First-principles data

We ran transition-state theory on r2SCAN+rVV10 on the reaction MoOF4 → MoF4* + O* at a full inhibitor layer of aniline (bound by aniline → C6H6N* + ½ H2; 2.0 per nm²), less one molecule per cell, on W (110), bare (10 Pa gas pressure, 1.48 nm² cell) (remark: not checked against measurements; with estimated vibrations) and found that its log10 of the prefactor of the reaction from the adsorbed state in s⁻¹ (400 °C) is 13.2 and its log10 of the rate constant of the reaction from the adsorbed state in s⁻¹ (400 °C) is 13.0.
We ran transition-state theory on r2SCAN+rVV10 on the reaction [C5H9O2]* + Ru(EtCp)2 → EtCp* + [C5H9O2]Ru(EtCp) (Ru(EtCp)2 = bis(ethylcyclopentadienyl)ruthenium) at a full inhibitor layer of pivalic acid (bound by tBuCOOH + OH* → C5H9O2* + H2O; 2.8 per nm²), less one molecule per cell, on amorphous SiO2 film surface with an areal OH density of 4.1/nm² (10 Pa gas pressure, 1.45 nm² cell) (remark: not checked against measurements; from a constrained structure, not a true saddle; one patch of a glass that a learned potential made; the slab has a lower form; with estimated vibrations) and found that its log10 of the prefactor of the reaction from the adsorbed state in s⁻¹ (250 °C) is 11.1 and its log10 of the rate constant of the reaction from the adsorbed state in s⁻¹ (250 °C) is -38.9.
When the reaction Hf(NEtMe)4 → Hf(NEtMe)3* + NEtMe* (Hf(NEtMe)4 = tetrakis(ethylmethylamido)hafnium) at a full inhibitor layer of 3-hexyne (bound by hexyne → C6H9* + ½ H2; 2.7 per nm²), less one molecule per cell, on Cu (111), bare (10 Pa gas pressure, 1.48 nm² cell) is calculated with transition-state theory on r2SCAN+rVV10 (remark: not checked against measurements; the inhibitors move aside, over an unknown barrier; with estimated vibrations), the log10 of the prefactor of the reaction from the adsorbed state in s⁻¹ (250 °C) is 10.9 and the log10 of the rate constant of the reaction from the adsorbed state in s⁻¹ (250 °C) is -9.7.
When the reaction Ru(tmm)(CO)3 → Ru(tmm)(CO)2* + CO (Ru(tmm)(CO)3 = tricarbonyl(trimethylenemethane)ruthenium) at a full inhibitor layer of acetylacetone (enol) (bound by Hacac + OH* → C5H7O2* + H2O; 2.8 per nm²), less one molecule per cell, on w-CoO(0001) with a bridging OH density of 5.7 × 10¹⁴ cm⁻² (Co native oxide model) (10 Pa gas pressure, 1.40 nm² cell) is calculated with transition-state theory on r2SCAN+rVV10 (remark: not checked against measurements; from a constrained structure, not a true saddle; with estimated vibrations), the log10 of the prefactor of the reaction from the adsorbed state in s⁻¹ (250 °C) is 13.0 and the log10 of the rate constant of the reaction from the adsorbed state in s⁻¹ (250 °C) is -3.6.